3R-WS2, nanosheet, 2 ML
functional: r²SCAN+rVV10
electron effective mass m*: 0.30 m_0

cubic Zr2SrBaO6 (Fm-3m)
functional: RPBE
electron effective mass m*: 0.52 m_0